When cadmium incorporated on the antimony sublattice (CdSb) in tetragonal Ca4InSb (P4/mmm) (1 out of 4) is calculated with r²SCAN+D3(BJ)-ATM, the density of states within about 0.4 eV of the Fermi level is 0.524 states/eV per atom.
When monoclinic Y4GaAsS2 (P2/m) is calculated with DFT (r2SCAN), the density of states within about 0.4 eV of the Fermi level is 0.284 states/eV per atom.
When aluminum incorporated on the germanium sublattice (AlGe) (site 3 of 3) in rhombohedral ordered Sn0.25Ge0.75 (R-3m) (x_Al = 4.17%) is calculated with OFR2, the density of states within about 0.4 eV of the Fermi level is 0.130 states/eV per atom.
When W substituting for In in phi-AgIn2 (I4/mcm) (1 in 16) is calculated with MS0, the density of states within about 0.4 eV of the Fermi level is 0.451 states/eV per atom.